Computed values

compound  symmetry  case  theory  remark  result  measured
wurtzite AlN with a B cation site fraction of 25% and every dopant column along c fully occupied  -  fully relaxed Al₃₆B₁₂N₄₈ supercell  LDA  not checked against measurements  unit-cell dimension a 2.963 Å; unit-cell edge c 4.722 Å  -
AgCdSb  F4̄3m, no. 216  -  r2SCAN  without dispersion, so weakly bound layers or chains may lie too far apart  length of lattice vector a 6.617 Å  -
TaN  Fm3̄m, no. 225  -  r2SCAN  in r2SCAN the structure is unstable, or nearly so, even before it's strained  length of lattice vector a 4.396 Å  a = 4.344 Å (NaCl type)
wurtzite AlN with 16.7% Sc on the cation sublattice  -  zero stress, one Al₄₀Sc₈N₄₈ special quasirandom structure (SQS)  r²SCAN+rVV10  -  unit-cell dimension a 3.180 Å; unit-cell edge c 4.997 Å  -